First-principles data

1. tetragonal Tb2O2Te(101) on tetragonal La2Pd2O5(100): r2SCAN+rVV10 work of interfacial separation 1.61 J/m^2, shortest distance across the interface 2.22 Å, interfacial dipole -0.565 eV
2. Fd-3m Lu2Ti2O7(100) on Fm-3m RbI(100): r2SCAN+rVV10 work of interfacial separation 0.579 J/m^2, shortest distance across the interface 2.57 Å, interfacial dipole 0.969 eV